At the RPBE-D3(0) on r2SCAN+rVV10 geometries level, one Ar atom on free-standing graphene with a 16-atom hole (four rings, fused as in pyrene) whose 10 rim atoms are replaced by O (remark: r2SCAN+rVV10 missed its lab check on the few such cases measured) shows an E_ads (physisorption, negative = bound) of -0.079 eV. According to r2SCAN+rVV10, P42/nmc tetragonal Hf₀.₅Zr₀.₅O₂ containing 3.12% calcium and 3.12% tungsten on the metal sites (cell and ions relaxed to zero stress, single Hf₁₅Zr₁₅CaWO₆₄ SQS cell) has a mean Z* of Ca of 2.51 e, a mean Z* of Hf of 5.33 e, a mean Z* of Zr of 5.40 e, a mean Z* of W of 6.15 e and a mean Z* of O of -2.65 e. According to LAK on r2SCAN geometries, an H atom (neighbours Zn at 1.60 Å (which has 3 O), Zn at 1.72 Å (4 O); nearest O at 2.66 and 2.70 Å) at interstitial H (charge -1; as H on metal; nearest metals Zn at 1.6 Å, Zn at 1.7 Å, In at 3.1 Å, In at 3.4 Å and Zn at 3.4 Å) in amorphous In-Ga-Zn oxide (In:Ga:Zn = 5:1:6) (remark: such values missed their lab check, which had only other elements; a learned potential made the glass; usually not the lowest form at this charge; includes a lasting rearrangement of the glass) has a quadrupolar coupling C_Q(²H) of 0.070 MHz and an asymmetry parameter η of the electric field gradient tensor of 0.46. According to LAK on r2SCAN geometries, an In atom (neighbours O at 2.06, 2.06, 2.19 and 2.22 Å; H at 1.85 and 2.37 Å; nearest metal In at 3.12 Å; 1.85 Å from the defect) at an O vacancy holding two H (charge 0; as two H on metals; the missing O was bonded to 1 In, 1 Ga and 1 Zn; nearest metals Ga at 1.7 Å, Zn at 2.1 Å, In at 2.2 Å, Zn at 3.4 Å and Ga at 3.5 Å) in amorphous In-Ga-Zn oxide (In:Ga:Zn = 2:1:2) (remark: such values missed their lab check, which had only other elements; a learned potential made the glass) has a quadrupole coupling constant C_Q of ¹¹⁵In of 386 MHz and an asymmetry parameter η of the electric field gradient tensor of 0.48. At the r2SCAN on HSE06 geometries level, the aluminum–carbon complex (Al(C)–Cᵢ) in cubic diamond (carbon) (charge 0, spin 1/2, about C1 symmetry, nucleus: Al with 5 C at 1.79 to 2.24 Å, part of the defect, 4.11 Å from the atom with the most spin) shows a ²⁷Al quadrupolar coupling constant of 25.1 MHz and a N↑ − N↓ in the atom's Voronoi cell of 0.004 electrons. At the r2SCAN+rVV10 level, tetragonal (P42/nmc) ZrO₂:Ca with Ca at a cation-site fraction of 6.25% and compensating V_O at an O-site fraction of 3.12% (coherent with the (111) plane of the polar phase at 0% biaxial strain, in its own most stable orientation, one SQS supercell (Zr₃₀Ca₂O₆₂)) shows a mean Z* of Ca of 2.52 e, a mean Z* of Zr of 5.39 e and a mean Z* of O of -2.69 e. At the PBEsol on rescaled r2SCAN geometries level, a free-standing 1.35 nm diameter [010] nanowire of PtSi [Pnma] (34 atoms per repeat, as Pt17Si17, 300 K, current along the wire) (remark: not checked against measurements) shows a ballistic conductance Gb of 9.12 G₀, a specific ballistic conductance Gb/A of 0.502 ×10¹⁵ S/m², a (G_bal/A)/(G_bal/A)_bulk of 1.16 and a conductivity ratio σ/σ_bulk assuming equal, constant relaxation times of 0.742. At the rev-vdW-DF2 level, a single Sn_Si defect 0.4 Å beneath the Si-terminated ZrSi₂(021) surface (c shortest, b longest axis (c < a < b)) (remark: this method missed its lab check on pure metals; reference state: not fully relaxed) shows an energy of the impurity at this site relative to the same kind of site 5.3 Å deep (negative means more stable here) of -1.08 eV. At the r2SCAN ΔSCF on r2SCAN+rVV10 geometries level, a C atom (in CH3; bonded to 3 H, and to Si of the surface) of reacted AlMe2(OiPr) (split into C4H10AlClO (with Cl from the slab, with no bond to the surface) and CH3 (on Si)) on Si(111) slab with every first-layer Si singly terminated by Cl (0.87 nm⁻² coverage) (remark: not checked against measurements; other products may be lower) shows a C 1s photoelectron binding-energy shift ΔEb, taking C bonded to 3 H and Al in gaseous Me2Al(O-i-Pr) as zero of -0.64 eV, an initial-state part of the C 1s shift (relative to C bonded to 3 H and Al in gaseous AlMe2(OiPr)) of 1.48 eV and a final-state (screening) component of the C 1s core-level shift relative to C bonded to 3 H and one Al neighbour in gaseous dimethylaluminium isopropoxide of -2.12 eV. At the B3LYP-D4/C-PCM level, aqueous H₂O₂ with NH₃ oxidizing the Si-Si bond of the Si native-oxide model cluster SiH(OSiH₃)(SiH₃)-SiH₃ (extra explicit H2O: 3, etchant: 1 M and preassociated, oxidation: multistep) (remark: this method missed its lab check) shows a Gibbs free energy rise ΔG (25 °C, between the two barrier-defining points of ωB97M-V) of 51.1 kJ/mol. At the r2SCAN+rVV10 level, the etch step PF3(g) → F (on 1 Ga) + PF2 (on 1 Ga and 1 N), with the surface's Ga-N formed, and Ga-N parted (PF3 breaking its P-F bond) on clean (101̄0) facet of GaN (cell area 0.99 nm²) (remark: the saddle covers only a later part of the step; so low a frequency is only rough) shows a TS imaginary frequency (lower bound) of 66 1/cm. According to DD-PBE0 on HSE06 geometries, the gallium–vacancy pair (Ga(Ge)–V(Ge)) in germanium (Ge) (at the measured lattice, charge -2, spin 1/2, about Cs symmetry, nucleus: Ge with 4 Ge at 2.45 to 2.47 Å, 4.3 Å from the atom with the most spin, mean of 2 alike) (remark: probably depends on the cell's size; sensitive to the k-mesh) has a N↑ − N↓ in the atom's Voronoi cell of 0.031 electrons.